Calculated properties

| compound | symmetry | method | volume [Å³ per atom] |
|---|---|---|---|
| Y2ZrAl | Imm2 | DFT (r2SCAN) | 26 |
| Cs2RbYCl6 | Pmmn | r2SCAN+rVV10 | 37 |
| Pd6PtAg | P4/mmm | DFT (r2SCAN) | 15 |
| RbTl2Zn2F7 | I4/mmm | DFT (r2SCAN) | 16 |
| Rb2Cu2ZrTe4 | C222 | r2SCAN+rVV10 | 31 |
| Ta3PtN | Cmcm | DFT (r2SCAN) | 15 |
| MnFe2Ge2 | Pmma | DFT (r2SCAN) | 14 |
| C12H12Br4N2O4 | C2/c | r2SCAN+rVV10 | 11 |
| Ag2AuSn2 | P-1 | DFT (r2SCAN) | 22 |
| Li2UV2Se6 | C2/m | DFT (r2SCAN) | 22 |
| YIrAl5 | P4/mmm | DFT (r2SCAN) | 18 |
| Cs2US2Cl4 | C2/m | r2SCAN+rVV10 | 31 |
| DyErO2S | P3m1 | DFT (r2SCAN) | 16 |
| Pd2CuGa8 | C2/m | DFT (r2SCAN) | 17 |
| CuSc2(P2O7)2 | P2_1/c | r2SCAN+U | 14 |
| TiRuOsSi | F-43m | DFT (r2SCAN) | 13 |